DFT results

Compound; Symmetry; Case; Method; Remark; Density of states within about 0.2 eV of the Fermi energy [states/eV per atom]
CaMgAg₅; #119; (100) facet, 10.6 Å film; DFT-PBEsol; doubtful; 0.378